| Formula | Space group | System | Theory | Remark | Result |
|---|---|---|---|---|---|
| tetragonal HfSiO4 | I41/amd | V_O-Ti_Hf, charge -1, spin 1/2, about Cs symmetry, nucleus: O with 1 Si at 1.62 Å, 1 Hf at 2.09 Å and 1 Ti at 2.24 Å, 2.24 Å from the atom with the most spin, mean of 2 alike | DD-PBE0 on HSE06 geometries | - | ¹⁷O isotropic hyperfine coupling constant 1.62 MHz; A_dip(¹⁷O) (A∥ = A_iso + 2A_dip) -0.70 MHz; eQV_zz/h at the ¹⁷O nucleus -2.78 MHz; Voronoi atomic spin population ρ 0.002 electrons |
| SiH3SiH2SiH2* → SiH3SiH2* + SiH2* on the Sc/Si-terminated ScSi(010) surface (lattice parameters c < a < b) | - | - | rev-vdW-DF2 | not checked against measurements; an adsorbate has partly split | reaction energy with each species adsorbed separately -0.42 eV |
| MoSi2 | I4/mmm | free-standing 2.04 nm diameter [100] nanowire, 78 atoms per repeat, as Mo26Si52 | r2SCAN meta-GGA | not checked against measurements; magnetic here, unlike the bulk, perhaps spuriously | E − E_bulk per atom at 0 K 0.435 eV atom⁻¹; (E − E_bulk)/A at 0 K (A the nominal surface area) 2.65 J/m2 |
| alpha-Al2O3 | - | Zr_Al-Ca_Al, charge 0, atom: O with 2 Al at 1.84 to 1.86 Å, 1 Zr at 2.08 Å and 1 Ca at 2.36 Å, 2.1 Å from the defect | PBEsol ΔSCF on r2SCAN geometries | such values missed their lab check | O 1s BE shift vs. pristine crystal -0.45 eV |